[r²SCAN] BiSbSe3, neutral missing antimony atom in a sheet, 35-atom supercell: work function = 5.86 eV